DFT results

Calculations on Sc5Bi2Sb2Te [C2/m] with MACE-MPA-0 (machine-learned potential) yield a mean atomic volume of 26.3 Å³/atom.
With PBEsol, we obtain for Ba6PtAs2 [C2/m] a N(E) within ~0.2 eV of E_F of 0.657 states/eV per atom, a Hill-averaged shear modulus G_H of 5.44 GPa, a Hill-averaged Young's modulus of 14.30 GPa, a Voigt-Reuss-Hill Poisson ratio ν_VRH of 0.314, a polycrystalline longitudinal sound velocity of 2.112 km/s and a S-wave velocity of the polycrystalline material of 1.100 km/s.
With HSE06, we obtain for the Mo8Cr (110) surface [I4/mmm] (thickness t = 13.1 Å) an electron work function of 4.72 eV.
With HISS, we obtain for a neutral Mn-on-Mg antisite in a sheet of Mg2MnCl6 (27-atom cell) an ionization energy of 8.61 eV.